Computed values

Formula; Space group; Functional; Result
Ca2Pt2Ga3Ge; Cm; r²SCAN; "Bader volume averaged over Ca sites 13.1 Å³; Bader volume averaged over Pt sites 25.3 Å³; Bader volume averaged over Ga sites 18.0 Å³; Bader volume averaged over Ge sites 20.1 Å³"
EuPdGa3; Cmcm; r²SCAN; bulk modulus B0 83 GPa